HSE06 hybrid DFT run on F_i in a-In-Ga-Zn-O (In:Ga:Zn = 3:1:1), fluoride site at q = -1, F–In bond lengths 2.20 and 2.26 Å, Fermi level at the CBM, referenced to ½F2 (remark: a learned potential made the glass; not checked against measurements; one site in one model) finished: formation energy (charge -1) = -3.38 eV
optB88-vdW//rev-vdW-DF2 run on CH2CHC adsorbed on Ni-terminated δ-Ni2Si(100) (axes b < a < c) (remark: the same calculation in rev-vdW-DF2 missed its lab check) finished: formation energy (against CH4(g) and H2(g)) = 3.40 eV
DD-PBE0 run on F on O's site in amorphous In-Ga-Zn oxide (In:Ga:Zn = 1:4:1), at an O site originally bonded to Ga at 1.83 Å, Ga at 1.92 Å, Ga at 2.15 Å, Fermi level at the conduction band minimum, against ½F2 and ½O2 (remark: a learned potential made the glass; not checked against measurements; one site in one model) finished: formation energy (charge +1) = 0.34 eV, formation energy (charge -1) = 0.21 eV
HSE06 hybrid DFT run on C vacancy near the interface of SiO2 on the (0001) and (000-1) faces of 4H-SiC, 1.3 Å into the 4H-SiC from interface 1, the Si face, (0001), of 4H-SiC against SiO2, at a site bonded to 4 Si, Fermi level at the VBM of 4H-SiC, against graphite (remark: one site in one model; the defect moves or rebonds away from this site; not checked against measurements) finished: formation energy (charge +2) = 1.53 eV, formation energy (charge +1) = 3.02 eV
HSE06 (relaxed in HSE06) run on single water molecule incorporated molecularly or as two hydroxyl groups in amorphous indium gallium zinc oxide (In:Ga:Zn = 2:1:3), at a site beside a void where it rests at charge 0 as two hydroxyls, with O bonded to Zn at 1.92 Å, Zn at 2.01 Å, In at 2.25 Å, and O bonded to Zn at 1.92 Å, Zn at 2.06 Å, Zn at 2.20 Å, Fermi level at the conduction band minimum, against water vapour (remark: a learned potential made the glass; not checked against measurements, and a related check on crystals missed; without dispersion; one site in one model) finished: formation energy (charge 0) = -0.62 eV
r2SCAN+rVV10//rev-vdW-DF2 run on CCHCH2CHC adsorbed on Ir(111) (remark: the same calculation in rev-vdW-DF2 missed its lab check) finished: formation energy (against CH4(g) and H2(g)) = 4.03 eV
optB88-vdW//rev-vdW-DF2 run on Rh(111) with adsorbed CHCHO (remark: the same calculation in rev-vdW-DF2 missed its lab check) finished: formation energy (against CH4(g), H2O(g) and H2(g)) = 2.10 eV
r2SCAN meta-GGA run on H_i near the SiO2/Si0.75Ge0.25(001) interface, Si0.75Ge0.25 strained to Si, 1.9 Å into the amorphous SiO2 from interface 2, bonded to 1 O at charge +1, bonded to 1 Si at charge -1, Fermi level at the VBM of Si0.75Ge0.25, against H2 molecules (remark: one site in one model; a lower state of another sort isn't counted; the H stays a proton, with its electrons on the stack's own atoms; not checked against measurements) finished: formation energy (charge 0) = 1.51 eV
RPBE//rev-vdW-DF2 run on CH3CH2CHC adsorbed on Al-terminated RuAl(100) (remark: the same calculation in rev-vdW-DF2 missed its lab check) finished: formation energy (against CH4(g) and H2(g)) = 5.12 eV
rev-vdW-DF2 run on CH3CH adsorbed on Si-terminated PtSi(011) (axes b < a < c) (remark: this method missed its lab check) finished: formation energy (against CH4(g) and H2(g)) = 1.48 eV
r2SCAN+rVV10//rev-vdW-DF2 run on cyclo[BBB] adsorbed on Ru(0001) (remark: the same calculation in rev-vdW-DF2 missed its lab check; some starts fell apart, so it may be short-lived) finished: formation energy (against BH3(g) and H2(g)) = -3.38 eV
rev-vdW-DF2 run on SiCl2N(CH3)2* on Co/Si-terminated CoSi(100) (remark: this method missed its lab check) finished: formation energy (against CH4(g), NH3(g), SiH4(g), HCl(g) and H2(g)) = -2.33 eV
DD-PBE0 run on O_i in a-In-Ga-Zn-O (In:Ga:Zn = 1:3:6), at a site where it rests at charge 0 as a peroxide ion, with O bonded to Zn at 2.04 Å, In at 2.27 Å, Zn at 2.34 Å, and O bonded to Zn at 1.99 Å, Zn at 2.12 Å, Fermi level at the conduction band minimum, against ½O2 (remark: a learned potential made the glass; not checked against measurements, and a related check on crystals missed; a single hole may be bound too weakly; one site in one model) finished: formation energy (charge -1) = -0.33 eV
HSE06 hybrid DFT run on an N vacancy near the interface of Si4O5N2 on Si(001), 3.7 Å into the amorphous Si4O5N2 from interface 2, at a site bonded to 3 Si, Fermi level at the VBM of Si, against N2 molecules (remark: one site in one model; the defect moves or rebonds away from this site; not checked against measurements) finished: formation energy (charge +1) = 3.15 eV
DD-PBE0 run on an interstitial O2 molecule in amorphous In-Zn oxide (In:Zn = 1:2), mean over sites beside voids, Fermi level at the conduction band minimum, against O2 gas (remark: a learned potential made the glass; not checked against measurements, and a related check on crystals missed; without dispersion) finished: formation energy (charge 0) = 1.35 eV, formation energy (charge -1) = 0.32 eV, formation energy (charge -2) = -0.35 eV
RPBE//rev-vdW-DF2 run on CH2OH adsorbed on Ru/Si-terminated CsCl-type RuSi(110) (remark: the same calculation in rev-vdW-DF2 missed its lab check) finished: formation energy (against CH4(g), H2O(g) and H2(g)) = 2.11 eV
optB88-vdW//rev-vdW-DF2 run on SiBr2Cl on the silicon-terminated (021) surface of C49-phase TiSi2 (lattice parameters a < c < b) (remark: the same calculation in rev-vdW-DF2 missed its lab check; some starts fell apart, so it may be short-lived) finished: formation energy (against HCl(g), SiH4(g), HBr(g) and H2(g)) = -3.36 eV
RPBE on r2SCAN geometries run on amorphous Ni50Zr50 with one nickel atom removed, mean value over the sites sampled (remark: not checked against measurements; a learned potential made the glass; only 2 sites gave a value; sites were chosen for an easy hop of the host's atom) finished: formation energy (against bulk Ni) = 1.46 eV
HISS run on nitrogen-on-oxygen substitutional defect in Ga2O3 (amorphous), relative to half a molecule each of N2 and O2, electron chemical potential at the CBM, O site originally bonded to Ga at 1.83, 1.93 and 1.95 Å (remark: a learned potential made the glass; not checked against measurements, and a related check on crystals missed; a single hole may be bound too weakly; one site in one model) finished: formation energy (charge 0) = 4.78 eV
RPBE//rev-vdW-DF2 run on Mo(110) with adsorbed SiH3 (remark: the same calculation in rev-vdW-DF2 missed its lab check) finished: formation energy (against SiH4(g) and H2(g)) = -1.61 eV
r2SCAN meta-GGA run on interstitial F in amorphous InGaZnO4, at a site where it rests at charge -1 as a fluoride ion, with F bonded to Ga at 1.92 Å, Zn at 2.12 Å, Fermi level at the conduction band minimum, against ½F2 (remark: a learned potential made the glass; not checked against measurements; one site in one model) finished: formation energy (charge -1) = -3.15 eV
rev-vdW-DF2 run on adsorbed MoI2 on Si-terminated Mo5Si3(110) (remark: this method missed its lab check) finished: formation energy (against Mo(s), HI(g) and H2(g)) = -3.54 eV
DD-PBE0 run on N_O in amorphous In-Ga-Zn-O (In:Ga:Zn = 4:1:1), E_F at CBM, vs. ½N2 and ½O2, original O-site coordination: 1 Zn (2.02 Å) + 3 In (2.16, 2.16, 2.39 Å) (remark: a learned potential made the glass; not checked against measurements, and a related check on crystals missed; a single hole may be bound too weakly; one site in one model) finished: formation energy (charge 0) = 4.73 eV
r2SCAN+rVV10//rev-vdW-DF2 run on atomic Al adsorbed on Al-terminated θ-CuAl2(001) (remark: the same calculation in rev-vdW-DF2 missed its lab check) finished: formation energy (against Al(s)) = 0.16 eV